| compound | system | functional | remark | work function [eV] |
|---|---|---|---|---|
| Sr2VO4 | (001) film, about 13 Å thick, with Pb for the outermost Sr | HSE | doubtful: this k-mesh is coarse for a metal | 3.73 |